With DFT-HSE06, we obtain for NaNbO₂F₂ (#14) a theoretical VBM–CBM gap of 5.0 eV.
With Boltzmann transport at a constant relaxation time (r²SCAN's bands fitted to HSE06's, with spin-orbit coupling), we obtain for LiH (#194) (temperature: 600, bands: hse06, doping: 20) a constant-relaxation-time thermoelectric power for 10²⁰ electrons/cm³ at 600 K of -162 μV/K, an electron m*_cond at n = 10²⁰ cm⁻³ and 600 K of 0.43 m0, a complexity factor (n-type, 10²⁰ carriers/cm³, 600 K) of 2.3, a maximum n-type power factor at 600 K (τ = 10 fs) of 17.8 μW/(cm K²), a doping-optimised n-type power factor along the most favourable axis at 600 K for a 10 fs scattering time of 22.7 μW/(cm K²) and an n-type power factor anisotropy at 600 K (best-axis peak over worst-axis value at the same doping) of 2.9.
Calculations on BaCaNCl (#160) with r²SCAN+rVV10 yield a heat of formation of -1.7 eV/atom.
With Boltzmann equation in PET-MAD, on a structure that the potential relaxed and DFT didn't, we obtain for CaAl2Se4 (Cccm) (temperature: 300, grain: 50) a Tr(κL)/3 at 300 K (BTE, ML interatomic potential) of 1.67 W/m-K, a lattice thermal conductivity (LTC) along the highest-LTC direction, MLFF-based BTE, 300 K of 2.73 W/m-K, a Boltzmann-transport lattice thermal conductivity κl along the poorest-conducting direction at 300 K from a machine-learned force field of 1.09 W/m-K, a MLIP-based Boltzmann-transport lattice thermal conductivity anisotropy (highest/lowest direction) at 300 K of 2.50, an orientation-averaged phonon thermal conductivity at 300 K excluding phonon-isotope scattering (BTE with MLIP force constants) of 1.69 W/m-K and a phonon ⟨Γ/ω⟩ at 300 K (MLIP, BTE) of 2.5 %.